Calculated properties

| compound | symmetry | system | method | work function φ [eV] |
|---|---|---|---|---|
| rocksalt yttrium monoarsenide | Fm-3m | (100)-oriented surface, top layer YAs, then YAs | r2SCAN | 3.93 |
| monoclinic BiCuMgS3 | P21/m | (10-1)-oriented surface, top layer Bi, then S | r2SCAN | 3.39 |
| Mg2Pd3Sn | P-3m1 | (0001) surface, ending in half a plane of Pd over Sn | r2SCAN | 4.52 |
| CoNi3Si4 | P21/m | (001) surface, ending in Si over Ni, Ni, Si, Si and Co | r2SCAN | 4.59 |
| hexagonal La5RuPb3 | P63/mcm | (11-20)-oriented surface, top layer La, then 2 Pb | r2SCAN | 3.59 |
| orthorhombic CaPdAl | Pbcm | (010)-oriented surface, top layer Ca, then Pd | r2SCAN | 2.85 |
| kesterite Cu2ZnSnSe4 | I-4 | (101) surface, ending in half a plane of Cu over Se and Zn | r2SCAN | 4.01 |
| orthorhombic ScIrGe | Pnma | (001)-oriented surface, top layer Sc, then Ge | r2SCAN | 3.14 |
| cubic NdRh3C | Pm-3m | (110)-oriented surface, top layer half a layer of Rh, then NdRhC | r2SCAN | 3.59 |
| tetragonal BaPtSn3 | I4mm | (101)-oriented surface, top layer Ba, then Sn and Sn | r2SCAN | 2.10 |
| Mg2InGa2 | P4/mbm | (110) surface, ending in Mg over 2 In | r2SCAN | 3.84 |
| tetragonal La9AlSn2 | P4/mmm | (100)-oriented surface, top layer 6 La, then La3AlSn2 | r2SCAN | 3.28 |